With PBEsol + Landauer transport, we obtain for F solute at the Σ5 (310)[001] STGB in bcc Mo (interstitial, 3.19 solute atoms/nm²) (remark: the same calculation in r2SCAN missed its lab check on pure metals' clean boundaries) a specific resistance added to the clean boundary's of 0.305 fΩ m², a specific resistance of 0.942 fΩ m², a mean electron reflection probability of 54.4 % and a Landauer conductance per area of 0.5776 ×10¹⁵ S/m². Calculations on Mn solute at the (10-13)[1-210] STGB in hcp Ru (solute in place of Ru, solute density per area 2.25 nm⁻²) with r2SCAN + Landauer transport (remark: this method missed its lab check on pure metals' clean boundaries; the functionals differ widely on the added resistance; what a magnetic solute adds depends strongly on the functional; may not be converged) yield a specific resistance added to the clean boundary's of 0.078 fΩ m², a specific resistance of 0.396 fΩ m², a mean electron reflection probability of 41.1 % and a Landauer conductance per area of 1.036 ×10¹⁵ S/m².